Task: estimate the r2SCAN+rVV10//rev-vdW-DF2 result for the CH3OH* → CH3O* + H* step on an Ru(10-15) slab with 1.2 chd per nm² already adsorbed (1.69 nm² cell, chd: 1,3-cyclohexadiene) (remark: the same calculation in rev-vdW-DF2 missed its lab check on clean surfaces' barriers).
Answer: activation barrier from the adsorbed reactant 0.59 eV and reverse activation barrier from the separately adsorbed products 1.58 eV